First-principles data

At the r2SCAN+rVV10 level, an O atom (bonded to H and C; donating an H bond to O) of intact adsorbed CF3COOH on Ru(0001), with a quarter layer of O in hcp hollows (2×2) (coverage 0.99 per nm²) shows a r(O-H) of 1.03 angstrom, a r(O-C) of 1.29 angstrom, a hydrogen-bond distance from the donated H to the O acceptor of 1.50 angstrom and a z coordinate relative to the highest non-hydrogen atom of the slab without adsorbate of 2.2 angstrom.

At the r2SCAN+rVV10 level, an O atom (in C6H21HfN3O4Ta; bonded to H and Ta; donating an H bond to O; one of 3 alike) of the adsorbed product of the step Ta-O-H* + Hf(NMe2)4 → Ta-O-Hf(NMe2)3* + HNMe2 (earlier: TaCl5 binds at O-H and loses Cl as HCl, then H2O replaces the grafted group's Cl with OH, releasing HCl (four times)) on α-cristobalite SiO2(101) with 4.9 single silanols per nm² (coverage 0.61 per nm²) (remark: the product may have lower forms) shows a r(O-H) of 0.97 angstrom, a r(O-Ta) of 1.89 angstrom, a hydrogen-bond distance from the donated H to the O acceptor of 1.85 angstrom and a z coordinate relative to the highest non-hydrogen atom of the slab without adsorbate of 1.2 angstrom.

At the r2SCAN+rVV10 level, a surface O atom (bonded to 2 H and In; donating an H bond to Cl, donating an H bond to O; 0.3 Å above the adsorbate-free surface's top heavy atom) beside intact adsorbed ZrCl4 on am-InGaZnO4 with a surface OH concentration of 6.9 per nm² (surface concentration Γ = 0.86 nm⁻²) (remark: one small patch, and a learned potential made the glass; the surface is metastable, as it has a lower form; a bond of the surface opens) shows a r(O-H) of 0.99 angstrom, a r(O-In) of 2.20 angstrom, a hydrogen-bond distance from the donated H to the O acceptor of 1.74 angstrom and a hydrogen-bond distance from the donated H to the Cl acceptor of 2.02 angstrom.

According to r2SCAN+rVV10, an O atom (bonded to H and C, and to Al of the surface) of intact adsorbed iPrOH on bare (0001) surface of α-Al2O3 (surface concentration Γ = 0.73 nm⁻²) has a r(O-H) of 0.97 angstrom, a r(O-C) of 1.48 angstrom, a r(O_ads–Al_surf) of 1.89 angstrom and a z coordinate relative to the highest non-hydrogen atom of the slab without adsorbate of 2.2 angstrom.

According to r2SCAN+rVV10, an O atom (bonded to H and C, and to Ta of the surface; donating an H bond to O) of intact adsorbed acetylacetone (enol) on distorted form of the adsorbate-free c-TaN(100) surface (surface concentration Γ = 0.65 nm⁻²) (remark: the thin slab distorts; the surface is metastable, as it has a lower form; at best metastable, as a reacted form is lower) has a r(O-H) of 0.98 angstrom, a r(O-C) of 1.53 angstrom, a r(O_ads–Ta_surf) of 2.23 angstrom, a hydrogen-bond distance from the donated H to the O acceptor of 1.81 angstrom and a z coordinate relative to the highest non-hydrogen atom of the slab without adsorbate of 1.4 angstrom.

According to r2SCAN+rVV10, a surface O atom (bonded to H and 3 Hf; 2.5 Å below the adsorbate-free surface's top heavy atom) beside reacted MeSO3H (split into CH3O3S (on Hf) and H (on O)) on am-HfO2 with a surface OH concentration of 6.7 per nm² (surface concentration Γ = 0.84 nm⁻²) (remark: one small patch, and a learned potential made the glass; other products may be lower) has a r(O-H) of 0.97 angstrom, a shortest O-Hf bond distance of 2.30 angstrom and a maximum O–Hf bond length of 2.46 angstrom.

According to r2SCAN+rVV10, an O atom (bonded to 2 H, and to Ir of the surface) of intact adsorbed H2O on Ir(111)-(2×2) with 0.25 ML of O in fcc sites (surface concentration Γ = 0.98 nm⁻²) has a r(O-H) of 0.97 angstrom, a r(O_ads–Ir_surf) of 2.23 angstrom and a z coordinate relative to the highest non-hydrogen atom of the slab without adsorbate of 1.0 angstrom.

At the r2SCAN+rVV10 level, an O atom (in OH; bonded to H, and to Si of the surface) of reacted H2O2 (split into O (on Si), OH (on Si) and H2O (with OH from the slab, with no bond to the surface)) on Si0.5Ge0.5(100) with Si–OH and Ge–H on every dimer, alternating sides along the dimer row (surface concentration Γ = 0.82 nm⁻²) (remark: one random arrangement of the alloy; other products may be lower) shows a r(O-H) of 0.96 angstrom, a r(O_ads–Si_surf) of 1.64 angstrom and a z coordinate relative to the highest non-hydrogen atom of the slab without adsorbate of 0.3 angstrom.

According to r2SCAN+rVV10, an O atom (bonded to H and C, and to Al of the surface) of intact adsorbed MeOH on bare NiAl(110) (coverage 1.08 per nm²) has a r(O-H) of 0.97 angstrom, a r(O-C) of 1.45 angstrom, a r(O_ads–Al_surf) of 2.00 angstrom and a z coordinate relative to the highest non-hydrogen atom of the slab without adsorbate of 2.1 angstrom.

According to r2SCAN+rVV10, a surface O atom (bonded to H and Si, and to In of the adsorbate; donating an H bond to O; level with the adsorbate-free surface's top heavy atom) beside intact adsorbed InMe3 on Si(100)-2×1 surface saturated with H–Si–Si–OH dimers, all oriented the same way within a row (surface concentration Γ = 0.85 nm⁻²) has a r(O-H) of 0.97 angstrom, a r(O-Si) of 1.69 angstrom, an oxygen–indium bond distance to the adsorbate of 2.36 angstrom and a hydrogen-bond distance from the donated H to the O acceptor of 2.10 angstrom.

According to r2SCAN+rVV10, an O atom (bonded to H and C) of gaseous tert-butanol (tBuOH) (free molecule) has a r(O-H) of 0.96 angstrom and a r(O-C) of 1.44 angstrom.

At the r2SCAN+rVV10 level, a surface O atom (bonded to H and Ga, and to Hf of the adsorbate; accepting an H bond from O; 0.7 Å below the adsorbate-free surface's top heavy atom) beside the adsorbed product of the step O-H* + Hf(NMe2)4 → O-Hf(NMe2)3* + HNMe2 on hydroxylated β-Ga2O3(010) surface with 5.8 terminal and 5.8 bridging OH groups per nm² (surface concentration Γ = 0.73 nm⁻²) (remark: the product may have lower forms) shows a r(O-H) of 0.96 angstrom, a r(O-Ga) of 2.13 angstrom, an oxygen–hafnium bond distance to the adsorbate of 2.24 angstrom and an accepted H-bond length (H···acceptor, O donor) of 1.63 angstrom.

According to r2SCAN+rVV10, a surface O atom (bonded to H and 3 Mg; level with the surface's top heavy atom; one of 12 alike) of hydroxylated MgO(111) surface with 13.1 bridging OH groups per nm² has a r(O-H) of 0.95 angstrom, a shortest O-Mg bond distance of 2.01 angstrom and a maximum O–Mg bond length of 2.02 angstrom.

According to r2SCAN+rVV10, an O atom (bonded to H, and to Ti of the surface) of intact adsorbed OH on clean C54-TiSi2(001) (surface concentration Γ = 0.64 nm⁻²) (remark: the thin slab distorts; the surface is metastable, as it has a lower form) has a r(O-H) of 0.96 angstrom, a r(O_ads–Ti_surf) of 1.82 angstrom and a z coordinate relative to the highest non-hydrogen atom of the slab without adsorbate of 2.0 angstrom.

According to r2SCAN+rVV10, an O atom (in HO2; bonded to H and O, and to Zr of the surface; donating an H bond to O) of reacted H2O2 (split into HO2 (on Zr) and H (on O)) on hydroxylated (-111) face of monoclinic-phase ZrO2 bearing 4.5 bridging OH groups per square nanometer (surface concentration Γ = 0.75 nm⁻²) (remark: other products may be lower) has a r(O-H) of 0.99 angstrom, a r(O-O) of 1.48 angstrom, a r(O_ads–Zr_surf) of 2.45 angstrom, a hydrogen-bond distance from the donated H to the O acceptor of 1.77 angstrom and a z coordinate relative to the highest non-hydrogen atom of the slab without adsorbate of 0.7 angstrom.

At the r2SCAN+rVV10 level, an O atom (bonded to H and C, and to Al of the surface; donating an H bond to O) of intact adsorbed acetylacetone (enol) on clean (110)-oriented RuAl surface (surface concentration Γ = 1.00 nm⁻²) shows a r(O-H) of 1.01 angstrom, a r(O-C) of 1.45 angstrom, a r(O_ads–Al_surf) of 2.03 angstrom, a hydrogen-bond distance from the donated H to the O acceptor of 1.62 angstrom and a z coordinate relative to the highest non-hydrogen atom of the slab without adsorbate of 2.1 angstrom.